DFT results

HSE06 hybrid DFT gives a Si atom (bonded to 1 O at 1.64 Å and 3 Si at 2.34 to 2.43 Å; bonded to the added O; 0.7 Å into the Si from the interface) at a Si dangling bond (backed by three Si, a model of the Pb1 centre) with added OH (charge 0; 0.5 Å into the amorphous SiO2 from the interface) in a stack of SiO2 on (001) silicon (remark: one small model of the interface) an intrinsic-atomic-orbital (IAO) charge of Si (ground state) of 0.49 e.

HSE06 hybrid DFT predicts that a Si atom (bonded to 1 F at 1.58 Å and 3 C at 1.83 to 1.87 Å; bonded to the added F; 0.7 Å into the 4H-SiC from the interface) at a Si dangling bond (backed by three C) with added F (charge +1; spin moment 1 μB; at the interface) in a stack of SiO2 on 4H-SiC(11-20) (remark: one small model of the interface; includes a wider rearrangement of the stack) has an intrinsic-atomic-orbital (IAO) charge of Si (ground state) of 1.36 e.